Calculated properties

Formula & System & Functional & Remark & Result \\
\hline
amorphous InGaZnO$_{4}$ with a low mass density of 5.24 g cm⁻³ & hydroxyl's O at interstitial H (charge +1) & r²SCAN with half a core hole & such values missed their lab check; a learned potential made the glass; some sites aren't minima in HSE06; some sites include a lasting rearrangement of the glass & normalized first moment of the O K-edge XAS (528 to 548 eV, 1 eV broadening, aligned to the measured ZnO peak), averaged across the 3 sites with bonds to 1 Ga and 1 Zn 540.25 eV; normalized first moment of the O K-edge XAS (528 to 548 eV, 1 eV broadening, aligned to the measured ZnO peak), averaged across the 3 sites with bonds to 2 In and 1 Zn 539.77 eV; normalized first moment of the O K-edge XAS (528 to 548 eV, 1 eV broadening, aligned to the measured ZnO peak), averaged across the 3 sites with bonds to 1 In and 1 Ga 540.39 eV; normalized first moment of the O K-edge XAS (528 to 548 eV, 1 eV broadening, aligned to the measured ZnO peak), averaged across the 3 sites with bonds to 1 In and 2 Zn 539.94 eV; chemical shift of the O K-edge NEXAFS onset from the same atom's defect-free value, mean across 16 sites 2.25 eV; O K-edge absorption onset shift relative to the same atom without the defect, minimum over 16 sites 1.72 eV \\
α-cristobalite SiO2(101) with 2.4 OSiMe3 and 2.4 OH per nm² & surface Si atom (bonded to O and 2 C, and to O of the adsorbate; 1.3 Å below the adsorbate-free surface's top heavy atom) beside reacted hexafluoroacetylacetone (enol) (turned into C6H5F6O2 (with CH3 from the slab, on Si)), coverage 0.61 per nm² & r²SCAN ΔSCF on r²SCAN+rVV10 geometries & its lab check passed, but had no case like this; one of several forms of this termination; other products may be lower & Si 2p3/2 core-electron binding energy (CEBE) from the adsorbate-free substrate's vacuum level on a scale anchored to one measured line 106.60 eV; binding energy offset of the silicon 2p3/2 photoemission peak from the substrate's own peak -1.24 eV; initial-state contribution to the substrate-referenced silicon 2p3/2 binding-energy shift -0.98 eV; core-hole screening contribution to the Si 2p3/2 BE shift relative to the substrate signal -0.26 eV \\